{"compound": "α-cristobalite SiO2(101) with 4.9 single silanols per nm²", "system": "N atom (in C9H23HfN2O; bonded to 2 C and Hf; one of 2 alike) of the adsorbed product of the step O-Hf(NEtMe)3* + iPrOH → O-Hf(NEtMe)2(OiPr)* + HNEtMe (earlier: Hf(NEtMe)4 binds at O-H and loses NEtMe as HNEtMe), coverage 0.61 per nm²", "method": "PBEsol ΔSCF on r2SCAN+rVV10 geometries", "remark": "its lab check passed, but had no case like this; the product may have lower forms", "N 1s core ionization energy (relative to the vacuum level of the surface with no adsorbate, calibrated using one experimental peak) [eV]": 402.81}
{"compound": "β-Si₃N₄(0001) (6.0 NH₂/nm², 6.0 NH/nm²)", "system": "surface N atom (bonded to H and Si, and to Si of the adsorbate; accepting an H bond from N, donating an H bond to N; level with the adsorbate-free surface's top heavy atom) beside the adsorbed product of the step N-H* + Si(nPr)(OMe)3 → N-Si(nPr)(OMe)2* + MeOH, adsorbed at an areal density of 0.67/nm²", "method": "PBEsol ΔSCF on r2SCAN+rVV10 geometries", "remark": "its lab check passed, but had no case like this; the product may have lower forms", "N 1s core ionization energy (relative to the vacuum level of the surface with no adsorbate, calibrated using one experimental peak) [eV]": 401.46, "N 1s CLS relative to the substrate component [eV]": 0.91}
{"compound": "metal-insulator-metal stack of monoclinic (010) ZrO₂ with (001) TiN electrodes", "system": "N atom (bonded to 5 Ti at 2.12 to 2.27 Å and 1 Zr at 2.27 Å; in the electrode's outer plane) in a stack", "method": "LAK ΔSCF on r2SCAN geometries", "remark": "atoms' shifts narrowly missed their lab check; one small model of the interface; the stack has a lower, rebuilt form; the stack's own moments are left out", "N 1s binding energy relative to the Fermi level, calibrated to one measured line [eV]": 396.92, "relative N 1s binding energy (mean line inside the electrode set to zero) [eV]": -0.04}
{"compound": "bare GaN(10-10)", "method": "PBEsol ΔSCF on r2SCAN+rVV10 geometries", "remark": "its lab check passed, but had no case like this", "E_B(N 1s) (interior site ~5 Å deep, E_vac = 0, calibrated to one experimental line) [eV]": 402.08}